Calculated properties

Task: estimate the BLYP result for LiHf2Cl6 (space group P-31m) (at 2 GPa).
Answer: density of states within about 0.2 eV of the Fermi level 0.867 states/eV per atom

Task: estimate the DFT-PBEsol result for cubic MoCl3 (space group Pm-3m).
Answer: density of states within about 0.2 eV of the Fermi level 1.156 states/eV per atom and mean Fermi velocity 3.993 10⁵ m/s

Task: estimate the DFT-HSE06 result for tetragonal BaMg2Ge2 (space group I4/mmm).
Answer: density of states within about 0.2 eV of the Fermi level 0.172 states/eV per atom

Task: estimate the BEEF-vdW result for ZnCu7 (space group Fm-3m).
Answer: density of states within about 0.2 eV of the Fermi level 0.317 states/eV per atom

Task: estimate the DFT-PBEsol result for Sn3S (space group Pmm2) (+2% biaxial strain in the (001) plane) (remark: doubtful: the k-mesh, or the interpolation on it, may be too coarse).
Answer: density of states within about 0.2 eV of the Fermi level 0.417 states/eV per atom and mean Fermi velocity 6.998 10⁵ m/s

Q: What does DFT-HSE06 give for cubic Mg2Sc6O (space group Fm-3m) (pressure: 6 GPa)?
A: The density of states within about 0.2 eV of the Fermi level is 0.668 states/eV per atom.

Q: What does DFT-PBEsol give for hexagonal Mg2LaSmCu4 (space group P-6m2) (uniaxially strained by +0.5% along [0001]) (remark: doubtful)?
A: The density of states within about 0.2 eV of the Fermi level is 1.698 states/eV per atom.

Q: What does DFT-HSE06 give for tetragonal BaAg2TlSe4 (space group I-42m)?
A: The density of states within about 0.2 eV of the Fermi level is 0.209 states/eV per atom.